{"compound": "Mn5Si3-type Y₅Si₃", "system": "Si-site Au, 1 in 12", "method": "PBEsol", "DOS within ~0.4 eV of EF [states/eV per atom]": 0.760}
{"compound": "tetragonal RhSn₂", "space_group": "I4/mcm, no. 140", "method": "rev-vdW-DF2", "DOS within ~0.4 eV of EF [states/eV per atom]": 0.391}